Calculations on Sr4AsSe2I in P2/m with HSE06 yield a calculated lowest direct bandgap of 1.22 eV, a calculated fundamental gap including spin–orbit effects of 1.19 eV and a calculated spin-orbit-corrected direct band-gap energy of 1.19 eV.
Calculations on Rb2TlVI6 in R-3 with HSE06 yield a calculated lowest direct bandgap of 1.76 eV and a calculated fundamental gap including spin–orbit effects of 1.64 eV.
With r²SCAN+rVV10, we obtain for C13H12N4O2 in P2_1/m a formation energy of -0.07 eV atom⁻¹.
Calculations on Ta5Ru6Ga in Immm with r2SCAN yield a colour parameter L* of 79, an a* value of 0.00, a yellowness (b*) of 1 and a chroma C* of 1.